Compound & Space group & Method & Result & experimental value \\
\hline
Cs2Te & Fm-3m & LDA & crystal density 4.056 g/cm3; ⟨dNN⟩ 3.740 Å; unit-cell edge length a 8.637 Å; average of the 4 shortest interatomic distances from the Cs site 3.740 Å & Cs2Te (Pnma): density = 4.3 g/cm³ (pycnometric) \\
monoclinic WMo₂VSeO₇ & Cm, no. 8 & PBE+D3(BJ) & crystal density 6.806 g/cm3; ⟨dNN⟩ 2.043 Å; unit-cell edge length a 22.16 Å; lattice constant b 2.828 Å; c-axis lattice parameter 4.928 Å; β angle of the conventional unit cell 102.6 degrees & - \\